Computed values

* Y2Ir3CuGa4 (P-4m2): r2SCAN occupation n_4d per Y atom 1.9, centre of gravity of the occupied Y 4d states with respect to the Fermi energy -2.94 eV, occupation n_5d per Ir atom 8.1, centre of gravity of the occupied Ir 5d states with respect to the Fermi energy -2.80 eV, occupation n_3d per Cu atom 9.7, centre of gravity of the occupied Cu 3d states with respect to the Fermi energy -3.39 eV
* Sc3Cu3Bi4 (I-43d): r2SCAN shortest Cu–Bi bond length 2.66 Å, shortest Sc–Cu bond length 2.92 Å
* Au$_6$PtMn (C2/m): r2SCAN EFG V$_{zz}$ (Mn) 0.56 ×10²¹ V/m², (V$_{xx}$ − V$_{yy}$)/V$_{zz}$ at the Mn site 0.70, magnitude of C$_Q$(Mn) 4.44 MHz, Mn NQR frequency ν$_{NQR}$ (highest line) 1.24 MHz
* YPd14In (P4/mmm): r2SCAN interband contribution to ε$_2$ at 0.5 eV 91, interband contribution to ε$_2$ at 0.75 eV 66, interband contribution to ε$_2$ at 1 eV 46, interband contribution to ε$_2$ at 1.25 eV 33, interband contribution to ε$_2$ at 1.5 eV 25, interband contribution to ε$_2$ at 2 eV 17
* Dy5Pd2In4 (Pbam): r2SCAN formation enthalpy -0.81 eV per atom
* Al$_2$Ir$_2$CrTi$_2$Mg (P$\bar{4}$m2): r2SCAN occupation n_3p per Al atom 2.7, centre of gravity of the occupied Al 3p states with respect to the Fermi energy -3.79 eV
* Zr$_4$AsN$_2$S (P$\bar{6}$m2): r2SCAN ħω_p (intraband, unscreened) 4.30 eV, lowest principal unscreened plasma frequency 3.25 eV, position of the lowest plasmon resonance 20.21 eV, plasmonic FOM (−Re ε/Im ε) at 633 nm 0.13, solar absorptance of an opaque sample 43 %, visible light transmission (VLT) through a 10 nm film 26 %
* Tb5NiPb3 (P63/mcm): r2SCAN EFG V$_{zz}$ (Ni) -2.12 ×10²¹ V/m², (V$_{xx}$ − V$_{yy}$)/V$_{zz}$ at the Ni site 0.00, magnitude of C$_Q$(Ni) 8.31 MHz, Ni NQR frequency ν$_{NQR}$ (highest line) 4.15 MHz, EFG V$_{zz}$ (Pb) 29.9 ×10²¹ V/m², (V$_{xx}$ − V$_{yy}$)/V$_{zz}$ at the Pb site 0.31
* CsTl(NO3)2 (C2/c): r2SCAN EFG V$_{zz}$ (Cs) -3.50 ×10²¹ V/m², (V$_{xx}$ − V$_{yy}$)/V$_{zz}$ at the Cs site 0.60, magnitude of C$_Q$(Cs) 0.290 MHz, Cs NQR frequency ν$_{NQR}$ (highest line) 0.060 MHz, EFG V$_{zz}$ (Tl) -3.77 ×10²¹ V/m², (V$_{xx}$ − V$_{yy}$)/V$_{zz}$ at the Tl site 0.70
* Y3InTe2 (Immm): r²SCAN+rVV10 reflectivity at 450 nm 34 %, reflectivity at 550 nm 38 %, reflectivity at 633 nm 39 %, reflectivity at 650 nm 40 %
* Zr2Si2TeS (P4mm): r2SCAN computed band gap with SOC 0.00 eV
* GaPd$_2$Sr$_5$ (I4/mcm): r2SCAN interband contribution to ε$_2$ at 0.5 eV 54, interband contribution to ε$_2$ at 0.75 eV 32, interband contribution to ε$_2$ at 1 eV 28, interband contribution to ε$_2$ at 1.25 eV 23, interband contribution to ε$_2$ at 1.5 eV 20, interband contribution to ε$_2$ at 2 eV 13